AuBr, two-dimensional crystal, both in-plane lattice constants changed by +2% by PBE0@PBE -> electron affinity (EA) 2.50 eV
As2Se3, two-dimensional crystal, uniaxial Δa/a_0 = +1.6%, with a the shortest lattice vector by GGA-PBEsol -> electron affinity (EA) 3.78 eV
In2SeS, two-dimensional crystal by GGA-PBEsol (remark: doubtful) -> electron affinity (EA) 4.52 eV
GaSe, two-dimensional crystal, both in-plane lattice constants changed by -2% by HSE06@PBE -> electron affinity (EA) 3.15 eV
WSSe, two-dimensional crystal, uniaxial Δa/a_0 = +4%, with a the shortest lattice vector by GGA-PBEsol -> electron affinity (EA) 3.86 eV
In2Sb2STe5, two-dimensional crystal, fixed Bi2Sb2STe5 cell by optB88-vdW (remark: doubtful) -> electron affinity (EA) 5.26 eV
PtTe2, two-dimensional crystal by GGA-PBEsol -> electron affinity (EA) 4.04 eV
MoS2, two-dimensional crystal by GGA-PBEsol -> electron affinity (EA) 4.22 eV
SnPtS2Se2, two-dimensional crystal, both in-plane lattice constants changed by +2.4% by rVV10 (remark: doubtful) -> electron affinity (EA) 5.19 eV
WMo3SSe7, two-dimensional crystal, both in-plane lattice constants changed by +2% by WC (remark: doubtful) -> electron affinity (EA) 4.29 eV
WMoS2Se2, two-dimensional crystal, both in-plane lattice constants changed by -0.8% by r²SCAN -> electron affinity (EA) 3.72 eV
WS2, two-dimensional crystal by GGA-PBEsol -> electron affinity (EA) 3.76 eV
GeSSe, two-dimensional crystal, both in-plane lattice constants changed by +4% by WC (remark: doubtful) -> electron affinity (EA) 6.41 eV
InGaS2, sheet, +1.5% biaxial strain in its plane by GGA-PBEsol (remark: doubtful) -> electron affinity (EA) 4.71 eV
Bi2Te2S, two-dimensional crystal, both in-plane lattice constants changed by +4% by PBE0@PBE -> electron affinity (EA) 4.76 eV
PI3, two-dimensional crystal by DFT-LDA -> electron affinity (EA) 3.98 eV
HfSSe, two-dimensional crystal by SCAN -> electron affinity (EA) 5.04 eV
WSeTe, two-dimensional crystal by r²SCAN (remark: doubtful) -> electron affinity (EA) 4.08 eV
GeS, two-dimensional crystal, both in-plane lattice constants changed by -1% by HSE06@PBE -> electron affinity (EA) 3.13 eV
NbWReS6, two-dimensional crystal by DFT-LDA -> electron affinity (EA) 4.72 eV
Bi2InSbTe6, sheet, +0.5% biaxial strain in its plane by HSE (remark: doubtful: the step to a band edge, which was taken from another method's bands, may not hold here) -> electron affinity (EA) 4.45 eV
InS, two-dimensional crystal, uniaxial Δa/a_0 = +1.2%, with a the shortest lattice vector by PBE+D3(BJ)+SOC -> electron affinity (EA) 4.39 eV
ZrS2, sheet by GGA-PBEsol -> electron affinity (EA) 5.34 eV
Sn2Ge2SSe3, two-dimensional crystal, both in-plane lattice constants changed by +0.5% by rev-vdW-DF2 (remark: doubtful) -> electron affinity (EA) 3.43 eV